Calculated properties

compound	space group	theory	result
D019 Ni$_{3}$In	-	r2SCAN meta-GGA	shear modulus 65 GPa; Young modulus 172 GPa
Ag$_{2}$BeSiTe$_{4}$	I$\bar{4}$2m	Meep, on r²SCAN with the gap of HSE06	flat-lens zone efficiency at λ = 365 nm 12.4 %